Compound; Case; Functional; Seebeck coefficient at 900 K (doping 1e+18 per cm³) [μV/K]; Seebeck coefficient at 900 K (doping 1e+19 per cm³) [μV/K]; Seebeck coefficient at 900 K (doping 1e+20 per cm³) [μV/K]
high tridymite (SiO2); electrons; HSE06+SOC; -573; -375; -186